Computed values

1. Si(100)-(2×1) passivated with one H per dimer atom (two per dimer), etch step (*Si)SiF3 + HF(g) + H2O(g) → *SiH + H2O(g) + SiF4(g) (HF breaking the last Si-Si back bond, with H2O as the proton's relay; once the site has reacted with 2 HF), 1.18 nm² surface cell: r2SCAN+rVV10 (remark: this method missed its lab check on barriers) intrinsic activation energy (relative to the adsorbed reactant) 1.30 eV, transition state energy with respect to the separated reactants 0.46 eV, energy barrier of the back reaction from the adsorbed products 2.52 eV
2. α-cristobalite SiO2(101) with 4.9 Q3 silanols (single Si-OH) per nm², reaction O-SiMe2(NMe2)* + O3 → O-SiMe(NMe2)(CH2-OOOH)* (oxidant's insertion; following O-H* + SiMe2(NMe2)2 → O-SiMe2(NMe2)* + HNMe2; the grafted Si is bonded to one O of the surface), 1.63 nm² surface cell: r2SCAN+rVV10 (remark: not checked against measurements; an electron probably moves on adsorption; one determinant describes ozone poorly; the surface has already gained unpaired spins) activation barrier from the adsorbed state 0.97 eV